Computed values

[r²SCAN] wurtzite AlAs (P63mc): longitudinal sound speed in the polycrystalline material = 6.029 km/s, polycrystalline shear wave velocity = 3.433 km/s, elastic-constant Debye temperature TD = 400.3 K; vs experiment: AlAs (F-43m): longitudinal speed of sound = 5.7 km/s (approximate, derived from GaAs/AlAs superlattice line frequencies with elastic model, along growth axis, Raman folded acoustic phonons); AlAs (cubic, F-43m): Debye temperature = 417 K (300 K)